Computed values

crystal	space group	system	functional	remark	result
arsenic(III) selenide	C2/m, monoclinic	interstitial manganese atom	r²SCAN+rVV10 with HSE06 band edges	a lower state may be missing; this method missed its lab check on levels	zero-phonon line for hole capture in charge state -1 0.54 eV
cluster of 5 Zn atoms on the bare RuAl(110) surface	-	lowest in energy among the heaped or upright isomers	PBEsol	-	minimum Zn–Zn distance within the cluster 2.48 Å; closest contact with a surface Al atom 2.45 Å; overall charge state of the cluster from Bader charge analysis -0.01 e; total Hirshfeld spin moment of the cluster 0.0 μ_B; E$_{adh}$, frozen free-cluster reference (positive = bound) 7.64 eV
amorphous ternary oxide containing indium and gallium in a mole ratio of 2 to 1	-	O atom (neighbours Ga at 1.89 Å (which has 4 O), Ga at 1.89 Å (4 O), In at 2.27 Å (5 O), In at 2.47 Å (6 O)), no defects, quench #1, broadening = 1 eV, energy calibrated to expt. ZnO peak	r²SCAN with a full core hole	not checked against measurements; a learned potential made the glass	σ$_{peak}$ (O K-edge absorption, 1st of 3 peaks) 1.36 Mb; σ$_{abs}$ at O K-edge peak 2 of 3 1.17 Mb; absolute height of the 3rd of 3 oxygen K-edge absorption peaks 0.30 Mb
amorphous SiO$_{2}$ with 2.1 OSiMe3 and 2.1 OH groups per nm²	-	one impact of a neutral 50 eV Ar atom, normal incidence, impact parameter 1.65 Å to H (1.5 Å above the top) and 0.92 Å to O (1.2 Å below the top), slab at 0 K	r²SCAN molecular dynamics	not checked against measurements; the slab is thin for this impact; one trajectory, not a mean; a learned potential made the glass	exit angle of the transmitted Ar (from the normal) 21 degrees; scattering angle of the transmitted Ar (from its incident direction) 21 degrees
hydroxylated (0001) surface of α-Al$_{2}$O$_{3}$ with a bridging OH density of 15.3 nm⁻²	-	C atom (bonded to N and 3 C) of intact adsorbed Ta(NtBu)(NMe2)3, surface coverage 0.73 nm⁻²	PBEsol ΔSCF on r²SCAN+rVV10 geometries	its lab check passed, but had no case like this	C 1s BE (vs. E$_{vac}$ of the adsorbate-free surface, one-point calibration to experiment) 290.03 eV
Mg$_{3}$CdTe$_{4}$	P$\bar{4}$3m, cubic	zinc-on-magnesium substitution, ordered alloy	r²SCAN+rVV10	-	Bader charge of the Zn atom in charge state 0 0.63 e
indium gallium zinc oxide	P2/m, monoclinic	fluorine-tungsten pair (F$_{O}$–W$_{In}$), cation-ordered model, In site with 6 nearest-neighbour O averaging 2.19 Å, O site with 1 Ga and 3 In nearest neighbours averaging 2.15 Å, net spin moment 1 μB for charge +3 and 2 μB for charge +2	r2SCAN	the pair isn't bound at some charges; this method missed its lab check	transition level ε(3+/2+) measured from the VBM 1.56 eV; transition level ε(3+/2+) measured down from the CBM 0.23 eV
germanium	P6$_{3}$/mmc, hexagonal	hexagonal-diamond structure, in tension along [0001], other stresses relaxed	r2SCAN	not checked against measurements	engineering strain corresponding to the ideal tensile strength 17.5 %
amorphous In-Ga-Zn oxide (In:Ga:Zn = 2:3:1)	-	H atom (neighbours In at 1.81 Å (which has 5 O), In at 2.23 Å (5 O); nearest O at 2.49 and 2.60 Å) at an O vacancy with one H 2.1 Å away (charge -1; as H on metal; the missing O was bonded to 1 In and 2 Ga; the metals nearest to the vacant site are Ga at 1.6 Å, Ga at 1.6 Å, In at 2.3 Å, Ga at 3.5 Å and Ga at 3.8 Å)	r2SCAN	such values missed their lab check, which had only other elements; a learned potential made the glass; metals trap two of the electrons, and in HSE06 such forms are almost never as stable as charge +1	nuclear quadrupole coupling constant C_Q of ²H 0.041 MHz; asymmetry η$_{Q}$ of the quadrupole coupling tensor 0.42
charge-compensated Pr-doped tetragonal Hf$_{0.5}$Zr$_{0.5}$O$_{2}$ (P42/nmc) with Pr on 12.5% of cation sites and vacancies on 3.12% of O sites	-	zero stress, one Hf$_{14}$Zr$_{14}$Pr$_{4}$O$_{62}$ special quasirandom structure (SQS)	LDA	the same calculation in r2SCAN+rVV10 missed its lab check	orientationally averaged static dielectric constant, clamped cell 34.1; smallest eigenvalue of the static ε$_{r}$ tensor at zero strain change 25.9; middle eigenvalue of the static dielectric tensor at fixed strain 33.3; ε$_{max}$^S (static, largest principal value) 43.1
O interstitial in amorphous In-Zn-O (In:Zn = 1:3)	-	at a site where it rests at charge 0 as a peroxide ion, with O bonded to Zn at 2.01 Å, Zn at 2.09 Å, In at 2.21 Å, and O bonded to Zn at 1.97 Å, In at 2.15 Å, Fermi level at the conduction band minimum, against ½O2	r2SCAN	a learned potential made the glass; not checked against measurements, and a related check on crystals missed; a single hole may be bound too weakly; one site in one model	defect formation energy E^f[X^q] for q = -1 0.43 eV
elemental silicon	-	bismuth-zinc pair (Bi$_{Si}$–Zn$_{Si}$), charge 0, spin 1/2, about Cs symmetry, nucleus: Si with 4 Si at 2.35 to 2.36 Å, 6.05 Å from the atom with the most spin, mean of 2 alike	DD-PBE0 on HSE06 geometries	probably depends on the cell's size	spin-up minus spin-down electron count in the atom's Voronoi cell 0.024 electrons
pristine Ru(0001)	-	surface Ru atom (bonded to 9 Ru, and to C and Ru of the adsorbate; 0.1 Å above the adsorbate-free surface's top heavy atom) beside intact adsorbed RuCp2, surface coverage 0.99 nm⁻²	RPBE ΔSCF on r²SCAN+rVV10 geometries	its lab check passed, but had no case like this; partly dissociated, with a bond stretched by over 18%	Ru 3d5/2 BE (vs. E$_{F}$, one-point calibration to experiment) 279.86 eV; E$_{B}$(Ru 3d5/2) − E$_{B}$(substrate Ru 3d5/2) -0.14 eV
cobalt precursor CCTBA adsorbed on a clean tantalum (110) surface	-	0.81 intact molecules per nm²	rev-vdW-DF2	partly dissociated, with a bond stretched by over 18%; at best metastable, as a reacted form is lower in r2SCAN+rVV10	min. d(C–Ta), adsorbate C to surface Ta 2.12 Å
SiH$_{3}$Cl(ads) → SiH$_{2}$Cl(ads) + H(ads) on Ni-terminated δ-Ni$_{2}$Si(100) (axes b < a < c), Si-precovered at 13.4 nm⁻²	-	simulation cell of 1.05 nm² in the surface plane	rev-vdW-DF2	this method missed its lab check on clean surfaces' barriers; the surface itself rearranges	E$_{a}$ from the adsorbed reactant 0.55 eV; reverse barrier referenced to the products adsorbed separately 1.87 eV; E$_{TS}$ relative to the gas-phase reactant 0.17 eV
reaction Ir(C2H4)2(Cp)* + H* → Ir(C2H4)2* + CpH* on Ir(100)	-	-	r²SCAN+rVV10//rev-vdW-DF2	this method puts whole depositions too far uphill; a bond is so stretched that an adsorbate may be little more than its pieces	reaction energy for separately adsorbed reactants and products -3.61 eV